{"formula": "arsenopyrite-type RuSbS", "case": "ruthenium vacancy, in the growth limit that most favours this defect", "xc": "r2SCAN with HSE06 band edges", "remark": "further charges may be stable", "formation energy at the VBM for charge state 0 [eV]": 2.26, "formation energy at the VBM for charge state -1 [eV]": 3.16, "formation energy at the VBM for charge state -2 [eV]": 4.15, "formation energy at the VBM for charge state -4 [eV]": 7.34}
{"formula": "rhombohedral RbSmO2", "sg": "R-3m, rhombohedral", "case": "interstitial samarium, in the growth limit that most favours this defect", "xc": "r2SCAN with HSE06 band edges", "remark": "further charges may be stable", "formation energy at the VBM for charge state +3 [eV]": -3.87, "formation energy at the VBM for charge state +2 [eV]": 0.06, "formation energy at the VBM for charge state +1 [eV]": 4.31}
{"formula": "(111) L21 Co2CrGa surface", "case": "outermost layer half a layer of Co, subsurface Cr", "xc": "r2SCAN", "work function [eV]": 4.11}
{"formula": "(100) monoclinic La(SO4)Cl surface", "sg": "P21/c, monoclinic", "case": "outermost layer O, subsurface SO", "xc": "r2SCAN", "filled surface-state position with respect to the VB maximum [eV]": 0.16, "energy separation of unfilled surface states below the conduction-band bottom [eV]": 0.25, "mean of the two principal surface stresses (tension positive) [N/m]": 0.7}
{"formula": "LaSc3(BO3)4", "sg": "C2/c", "case": "(10-2) surface, ending in half a plane of B4O12 over LaSc3, from the bulk band edges", "xc": "HSE06", "electron affinity [eV]": 2.03}
{"formula": "tetragonal CrTa2O6", "sg": "P42/mnm, tetragonal", "xc": "r2SCAN+U", "magnitude of the Cr spin magnetic moment with spin-orbit coupling [Bohr magnetons]": 2.82, "total spin magnetization with SOC [μB per formula unit]": 3.98}
{"formula": "parawollastonite (CaSiO3)", "sg": "P21/c", "case": "Ca vacancy, site 4e at 0.03 0.12 0.25", "xc": "r2SCAN with HSE06 band edges", "full width at half maximum of the emission band at 300 K for electron capture at charge -1 [eV]": 0.84}
{"formula": "beta-Ga2O3", "sg": "C2/m", "case": "Ge on Ga's site next to Hf on Ga's site", "xc": "r2SCAN", "lowest energy found relative to the nearest-neighbour configuration for defects 4.47 Å apart in charge state +2 [eV]": -0.07}
{"formula": "(001) monoclinic Mg2P2Se6 surface", "sg": "C2/m, monoclinic", "case": "outermost layer 3 Se, subsurface P, from the bulk band edges", "xc": "r2SCAN+rVV10", "E_vac − E_VBM [eV]": 6.22}
{"formula": "Si (silicon)", "case": "zinc on a lattice site next to germanium on a lattice site", "xc": "r2SCAN", "lowest energy found relative to the nearest-neighbour configuration for defects 3.85 Å apart in charge state -2 [eV]": 0.06, "lowest energy found relative to the nearest-neighbour configuration for defects 4.52 Å apart in charge state -2 [eV]": 0.03, "lowest energy found relative to the nearest-neighbour configuration for defects 5.45 Å apart in charge state -2 [eV]": 0.04}
{"formula": "(11-1) monoclinic C4H6DyFO6 surface", "sg": "C2/m, monoclinic", "case": "outermost layer half a layer of H4O2, subsurface H, from the bulk band edges", "xc": "r2SCAN+rVV10", "remark": "4f levels left out", "E_vac − E_VBM [eV]": 7.14}
{"formula": "cubic Al (aluminum)", "sg": "Im-3m, cubic", "case": "(111) surface, outermost layer half a layer of Al, subsurface Al", "xc": "r2SCAN", "displacement of surface aluminum atoms away from the middle of the slab [Å]": -0.28}